Computed values

1. InNi₈Sc₃ [P3m1, #156]: MACE-MPA-0 (machine-learned potential) bulk modulus B0 133 GPa
2. CoGeMnRh [F-43m, #216]: HSE06 hybrid DFT bulk modulus B0 158 GPa
3. CuI2Cl [P21/m]: DFT (PBEsol) bulk modulus B0 19 GPa
4. O₆PbSnTi₂ [I4mm, #107]: PET-MAD-S 1.6+D3(BJ) (machine-learned potential) bulk modulus B0 68 GPa
5. WPt8 [I4/mmm]: EAM (force field) bulk modulus B0 247 GPa
6. Cs2AsPS6 [Imm2]: DFT (PBEsol) bulk modulus B0 9 GPa
7. Ge₂Sc₂Se₅ [Cm, #8]: DFT (PBEsol) bulk modulus B0 54 GPa
8. Al₄Cu₃Mn [P4/mmm, #123]: SevenNet-l3i5 (machine-learned potential) bulk modulus B0 129 GPa
9. In₃Pd₂PtU₃ [P-6, #174]: MACE-MPA-0 (machine-learned potential) bulk modulus B0 103 GPa
10. AuPd₅Pt₂ [I4/mmm, #139]: EAM (force field) bulk modulus B0 225 GPa
11. Br₅CdClRbSb [P1, #1]: DFT (PBEsol) bulk modulus B0 12 GPa
12. Ni2AlP [P21/c]: MACE-MPA-0 (machine-learned potential) bulk modulus B0 144 GPa
13. Al₅HfRh₂ [I4/mmm, #139]: DFT (PBEsol) bulk modulus B0 135 GPa
14. AgGe₃Rh₂Sc₃ [Amm2, #38]: SevenNet-l3i5 (machine-learned potential) bulk modulus B0 124 GPa
15. AlN₃Y₂ [C2/m, #12]: HSE06 hybrid DFT bulk modulus B0 156 GPa
16. GaSiZr₄ [I422, #97]: r2SCAN meta-GGA bulk modulus B0 120 GPa